Computed values

Task: estimate the vdW-DF3-opt1 result for RhPdZnGa (110) (F4̄3m) (4.2 Å film).
Answer: work function 4.88 eV